With rev-vdW-DF2, we obtain for Ga_Ru in Ru(10-11) (site depth 0.3 Å) (remark: this method missed its lab check on pure metals) a substitution energy of Ga for Ru (Ga referenced to gas-phase GaH3 minus 3/2 H2, Ru to solid Ru) of -2.88 eV and a ΔE_seg (this site minus the equivalent site at 4.4 Å depth) of -1.38 eV.
With BEEF-vdW on rescaled rev-vdW-DF2 geometries, we obtain for substitutional Sc at the Mo site 1.7 Å below the Si-terminated (10-11) surface of hexagonal MoSi2 (remark: the same calculation in rev-vdW-DF2 missed its lab check on pure metals) an E_sub (Sc replacing Mo, solid Sc and Mo as references) of -0.28 eV and a ΔE_seg (this site minus the equivalent site at 4.6 Å depth) of -0.85 eV.
With RPBE on rescaled rev-vdW-DF2 geometries, we obtain for Pt in place of one Ti atom in the top plane of the Si/Ti-terminated C54-TiSi2(131) surface (axes a < b < c) (remark: the same calculation in rev-vdW-DF2 missed its lab check on pure metals) an E_sub (Pt replacing Ti, solid Pt and Ti as references) of -0.84 eV and a ΔE_seg (this site minus the equivalent site at 4.6 Å depth) of -1.64 eV.
With r²SCAN+rVV10 on rescaled rev-vdW-DF2 geometries, we obtain for Ir_Si in TiSi(210) (Si/Ti-terminated, site depth 3.4 Å) (setting with a > c > b) (remark: the same calculation in rev-vdW-DF2 missed its lab check on pure metals) an E_sub (Ir replacing Si, solid Ir and Si as references) of 0.53 eV and a ΔE_seg (this site minus the equivalent site at 5.0 Å depth) of -0.17 eV.